cesium lanthanum telluride (CsLaTe₂) in R3̄m; r2SCAN+rVV10; theoretical band gap: 1.89 eV
Zn₃Se₂S in Cmc2₁; r2SCAN+rVV10; theoretical band gap: 2.20 eV